DFT results

At the r²SCAN molecular dynamics level, a knocked-on antimony atom in GaSb [F-43m, cubic] (bonded to 4 Ga, 144-atom cell at 0 K, kicked about 3° off [-1-1-1], 3° from pointing at a bonded neighbour, on a line that passes 0.1 Å from the Ga atom 2.6 Å ahead) (remark: not checked against measurements; from the kinematics of one head-on collision with a free atom) shows a minimum H ion energy to give the threshold recoil (for any lasting damage) of 243 eV, a minimum He ion energy to give the threshold recoil (for any lasting damage) of 64.3 eV, a minimum B ion energy to give the threshold recoil (for any lasting damage) of 26.5 eV, a minimum F ion energy to give the threshold recoil (for any lasting damage) of 17.0 eV, a minimum Ar ion energy to give the threshold recoil (for any lasting damage) of 10.7 eV and a minimum As ion energy to give the threshold recoil (for any lasting damage) of 8.41 eV.